First-principles data

## Si–H oxidation in SiH$_{2}$(SiH$_{3}$)–H (Si cluster model) by CH3CO3H(aq), 3 extra explicit H2O, [etchant] = 1 M, multistep oxidation, not the lowest path found
LC-ωPBE-D3(BJ)/SMD//B3LYP-D4 results
remark: this method missed its lab check
activation free energy at 25 °C (largest rise from the reactants or any earlier minimum): 161.3 kJ mol⁻¹

## aqueous cleavage of the Si-O bond of Si(OH)2-O in the ring Si(OH)2O(SiH2O)3 (a cluster model of SiO2) by OH⁻ with N(CH3)4⁺, microsolvated by 3 additional H2O, c(preassociated etchant) = 1 mol/L, associative path
PBE0-D3(BJ)/SMD//B3LYP-D4 results
remark: this method missed its lab check
activation free energy at 25 °C (largest rise from the reactants or any earlier minimum): 58.2 kJ mol⁻¹
lg(k/s⁻¹) per bond from Eyring theory at 25 °C and c(preassociated etchant) = 1 mol/L: 2.6

## aqueous cleavage of the Si-N bond of Si(OPO(OH)2)(OH)2-NHSiH3 (a cluster model of nitride in phosphoric acid) by HF2⁻ with NH4⁺, microsolvated by 3 additional H2O, c(preassociated etchant) = 1 mol/L, associative path
ωB97M-V/SMD//B3LYP-D4 results
remark: this method missed its lab check; ωB97M-V's Si-N barriers are far below those from measured etch rates
activation free energy at 25 °C (largest rise from the reactants or any earlier minimum): 19.6 kJ mol⁻¹
lg(k/s⁻¹) per bond from Eyring theory at 25 °C and c(preassociated etchant) = 1 mol/L: 9.4

## the aqueous oxidation of the Si-Si bond of SiH2-SiH2 in the ring SiH2(SiH2)4 (a cluster model of amorphous silicon) by H2O2, 3 further explicit waters, etchant at 1 mol/L, multistep oxidation
LC-ωPBE-D3(BJ)/SMD//B3LYP-D4 results
remark: this method missed its lab check
activation free energy at 25 °C (largest rise from the reactants or any earlier minimum): 153.4 kJ mol⁻¹
per-bond log10 TST rate (rate in s⁻¹) for 1 M etchant at T = 25 °C: -14.1

## aqueous cleavage of the Hf-O bond of Hf(OH)3-OY(OH)2(H2O) (a cluster model of doped or mixed HfO2) by water, model with 3 extra explicit waters, bond hydrolysis in pure water
ωB97M-V/C-PCM//B3LYP-D4 results
remark: this method missed its lab check; the metal has fewer neighbors than in many solids, so may react far more easily than its film; the metal may hold too few waters; ωB97M-V's barriers on metals are below measured ones; forms with a further bridge, which can be much lower, were left out
activation free energy at 25 °C (largest rise from the reactants or any earlier minimum): 41.0 kJ mol⁻¹
lg(k/s⁻¹) per bond from Eyring theory in pure H2O at 25 °C: 5.6

## cleavage of the Si–O bond by aqueous NH$_{2}$O⁻ in the Si(OSiH$_{3}$)$_{2}$(OH)-OSiH$_{3}$ cluster model of SiO$_{2}$, 3 additional explicit H₂O, etchant at 1 mol L⁻¹, alternative pathway (associative) rather than the lowest found
LC-ωPBE-D3(BJ)/SMD//B3LYP-D4 results
remark: this method missed its lab check
activation free energy at 25 °C (largest rise from the reactants or any earlier minimum): 90.3 kJ mol⁻¹